{"compound": "Cu2InZr", "space_group": "Pmmm", "method": "HSE06 hybrid DFT", "electronic density of states near the Fermi level (within about 0.2 eV) [states/eV per atom]": 0.452, "mean carrier speed at the Fermi energy [10⁵ m/s]": 6.459}
{"compound": "CaBr2", "space_group": "Fm-3m", "method": "GGA-PBEsol", "static dielectric constant": 11.0}
{"compound": "BeCdSSe", "space_group": "Pmn21", "system": "(001)-plane biaxial strain: +0.8%", "method": "TASK", "calculated minimum direct band gap [eV]": 3.432}
{"compound": "AgS2Y", "space_group": "C2/m", "method": "r2SCAN meta-GGA", "volume [Å³/atom]": 23.4}
{"compound": "Re3N", "space_group": "P-6m2", "method": "GGA-PBEsol", "formation energy per atom [eV per atom]": -0.14}
{"compound": "anatase titanium dioxide", "space_group": "I41/amd", "system": "+3% [001]/[100] shear strain", "method": "MGGAC", "calculated minimum direct band gap [eV]": 3.160, "experimental value": "unstrained TiO2 (anatase, I41/amd): smallest direct gap 3.5 eV"}
{"compound": "I5Na2Rb3", "space_group": "Immm", "method": "DFT-LDA", "average electron effective mass [m₀]": 0.28}
{"compound": "Ca6GaInO2", "space_group": "Fm-3m", "system": "at 4 gigapascals", "method": "GGA-PBEsol", "remark": "without LO-TO splitting", "maximum zone-center phonon frequency (no LO-TO splitting) [cm-1]": 364}